compound & space group & system & method & remark & result \\
\hline
Ru2Co3Si10 & R-3m, #166 & at 2.5 GPa & r2SCAN meta-GGA & - & volume change -1.264 % \\
W2Ru5Ni & Amm2 & +1% biaxial strain in the (001) plane & r2SCAN meta-GGA & - & volume 13.8 Å^3/atom \\
TaV8Mo & C2/m, #12 & - & DFT (PBEsol) & - & DOS within ~0.2 eV of EF 1.389 states/eV per atom \\
Al2PAs & P-3m1, #164 & - & HSE12s & - & calculated band gap Eg 0.00 eV \\
Ni2AgSn6 & C2/m & -0.75% biaxial strain in the (001) plane & PET-MAD-S 1.6 (machine-learned potential) & - & strain-induced change in total energy 0.547 meV/atom; average in-plane stress (σxx + σyy)/2 (tensile > 0) -0.531 GPa \\
RuPd3Ir2Si3 & Amm2, #38 & - & r2SCAN+SOC & - & DOS within ~0.4 eV of EF 0.633 states/eV per atom \\
C8H10P2 & P2_1/c, #14 & at 2 GPa & r2SCAN+D3(BJ)-ATM & doubtful & conduction-band effective mass 1.60 m_e \\
MgCoIr2B & P4/mmm, #123 & - & HSE06 hybrid DFT & - & DOS within ~0.2 eV of EF 0.290 states/eV per atom \\
CuAl4MnSe8 & R3m, #160 & - & r2SCAN meta-GGA & - & DOS within ~0.4 eV of EF 0.146 states/eV per atom; spin polarization near the Fermi level 94.59 %; largest on-site spin moment 4.066 μB \\
Cd5MgS3Se3 & P3m1, #156 & - & PBEsol+D3(BJ) & doubtful: it includes the strain energy of another functional's geometry & ΔEf -0.68 eV atom⁻¹ \\
kyanite (Al2SiO5) & - & biaxially strained by -1% in the (001) plane & DFT (PBEsol) & doubtful: a label or description may not fit the structure that was computed & conduction-band effective mass 0.41 m_e \\
Li8Se3SO16 & P2, #3 & - & mBJ & - & median optical transition energy E_med 13.99 eV \\
PdTl6 & P4/mmm, #123 & lattice fixed to that of PdIn6 & HSE06 hybrid DFT & - & calculated band gap Eg 0.00 eV \\
zircon-type ZrSiO4 & - & - & HSEsol & - & calculated minimum direct energy gap 6.730 eV \\
Pt3Ni & P4/mmm, #123 & [001] axis strained uniaxially by +1.6% & AM05 & - & net magnetization 0.39 μB per atom \\
ScIr2In & Fm-3m & - & HSE06 hybrid DFT & - & volume 16.5 Å^3/atom \\
Fe2Co3Ga & Cmmm, #65 & - & PET-OMat-S (machine-learned potential) & - & ΔEf -0.14 eV atom⁻¹ \\
Cd2Zn5Te7 & R3m, #160 & biaxially strained by -0.5% in the (0001) plane & PET-OMAD-S (machine-learned potential) & - & volume 29.5 Å^3/atom \\
V5MoRu4 & P4/mmm, #123 & - & optPBE-vdW & - & ΔEf -0.24 eV atom⁻¹ \\
CaYCo2Si & Imm2, #44 & - & MACE-MPA-0 (machine-learned potential) & doubtful: it relaxed to a cell whose proportions differ from the given one's by over 8% & ΔEf -0.35 eV atom⁻¹ \\
TaTiCo3Cu & R3m & +2.4% uniaxial strain along [0001], other dimensions held & HISS+SOC & - & calculated band gap Eg 0.00 eV \\
BeCu3O4 & P-43m, #215 & - & r2SCAN meta-GGA & - & ΔEf -1.10 eV atom⁻¹ \\
Sn3Ge3Se5Te & P3m1 & - & MACE-MPA-0 (machine-learned potential) & - & minimum optical phonon frequency ω_min at the Γ point (imaginary modes negative) 23.43 1/cm \\
Ag3LaZr2 & P4/mmm, #123 & - & BEEF-vdW & - & DOS within ~0.2 eV of EF 1.298 states/eV per atom \\